- Al (#225), (111) cleavage through a layer of substitutional Ir on Al sites, 3.63 Ir atoms/nm² (1 per 4 primitive surface cells), charge-neutral supercell, cleaved between atomic layers 2.30 Å apart: PBEsol on rescaled r2SCAN geometries (remark: the same calculation in r2SCAN missed its lab check) change in relaxed work of separation per Ir atom (bulk-to-surface segregation energy, negative if embrittling) 0.31 eV, relative change in relaxed cleavage energy compared with the pristine crystal 9.1 %